Calculated properties

Formula & Symmetry & System & Functional & Remark & Result & measured \\
\hline
MoS3Se3W2 & - & ultrathin sheet, +2% in-plane biaxial strain & PBE0@PBE & doubtful & electron affinity χ 3.38 eV & - \\
HfSi3C4 & P3m1 & at 20 GPa & GFN1-xTB (tight binding) & - & me* 3.28 m0 & - \\
BrCl2Na3 & I4/mmm & biaxial ε∥ = +2%, (110) plane & HSE06@PBE & - & calculated minimum direct band gap 5.754 eV & - \\
CuGaNi4Se8 & F-43m & - & MACE-MPA-0 (machine-learned potential) & - & minimum optical phonon frequency ω_min at the Γ point (imaginary modes negative) 77.18 1/cm & - \\
GaInSSe & R3m & - & MACE-MPA-0+D3(BJ) (machine-learned potential) & - & C44 8.30 GPa; Poisson's ratio (Voigt–Reuss–Hill average) 0.240 & - \\
MgO6Sn2Zn & R3 & - & SevenNet-l3i5 (machine-learned potential) & without LO-TO splitting & highest phonon wavenumber at q = 0 (without LO–TO splitting) 597 1/cm & - \\
rock-salt SrO & Fm-3m & - & PBE+D4 & - & enthalpy of formation -2.81 eV atom⁻¹ & formation enthalpy -3.06 eV/atom (rock salt) \\
AlAs2HfTl & P-4m2 & - & PET-OMAD-S (machine-learned potential) & - & enthalpy of formation -0.15 eV atom⁻¹ & - \\
SnGe3 & P-3m1 & -1.6% biaxial strain in the (0001) plane & DFT (PBEsol) & - & strain component in the direction normal to (0001) 0.809 % & - \\
Ge2N4Sn & R3m & - & HSE06 hybrid DFT & - & calculated minimum direct band gap 2.278 eV & - \\
Co2Cu2Ni3 & R3m & biaxial ε∥ = -2%, (0001) plane & AM05 & - & electronic density of states near the Fermi level (within about 0.2 eV) 1.006 states/eV per atom; near-EF spin polarization -64.09 %; highest spin moment of any atom 1.695 Bohr magnetons & - \\
Cd3Se2Te4Zn3 & P3m1 & +1% [1-100] uniaxial strain & SevenNet-0 (machine-learned potential) & - & energy relative to the unstrained structure 0.348 meV atom⁻¹; uniaxial stress (+ tensile, − compressive) 0.366 GPa & - \\